{"formula": "GaSb", "sg": "F-43m, No. 216", "case": "coherent twin interface on the (111) plane, ortho-twin, ε⊥ = −3%, work term at constant σ⊥ included", "xc": "r2SCAN meta-GGA", "expansion normal to the fault plane [angstrom]": 0.022, "electron potential energy discontinuity at the fault, positive if higher on the cation-face side [eV]": -0.006}
{"formula": "Cd", "sg": "P63/mmc", "case": "inclusion of four cubically stacked layers on (0001), both faces together", "xc": "r2SCAN meta-GGA", "remark": "rough", "expansion normal to the fault plane [angstrom]": 0.19}
{"formula": "Mg", "sg": "P63/mmc", "case": "coherent twin boundary on (10-11)", "xc": "r2SCAN meta-GGA", "remark": "rough", "expansion normal to the fault plane [angstrom]": 0.09}
{"formula": "Os", "sg": "P63/mmc", "case": "inclusion of four cubically stacked layers on (0001), both faces together", "xc": "r2SCAN meta-GGA", "remark": "rough", "expansion normal to the fault plane [angstrom]": 0.17}